First-principles data

r2SCAN+rVV10 predicts that La₃Ni (Pnma, No. 62) has a formation energy of -0.16 eV/atom. In the lab, it shows a formation enthalpy of -52.1 kJ/mol. r2SCAN+rVV10 gives zinc-blende AlP (F4̄3m, No. 216) a formation energy of -0.73 eV/atom. In the lab, AlP (F-43m) shows a formation enthalpy of -167 kJ/mol, or -0.865 eV/atom (zinc blende, 298 K). r2SCAN+rVV10 predicts that Ca₃AsP (P2₁/c, No. 14) has a formation energy of -1.32 eV/atom. r2SCAN+rVV10 gives Mg₂CdTeSe₂ (Cmc2₁, No. 36) a formation energy of -1.10 eV/atom. r2SCAN gives Y₂PtSn (Fm3̄m, No. 225) a formation energy of -0.92 eV/atom. r2SCAN predicts that Ga₂Ti₇O₆ (C2/m, No. 12) has a formation energy of -2.36 eV/atom. HSE06 gives zircon-type HfSiO₄ a formation energy of -3.31 eV/atom. Measurements on it find a formation enthalpy of -2050.6 kJ/mol (hafnon (zircon structure), 298 K, drop solution calorimetry). r2SCAN+rVV10 gives KPr₂AgS₄ (Cmcm, No. 63) a formation energy of -1.83 eV/atom.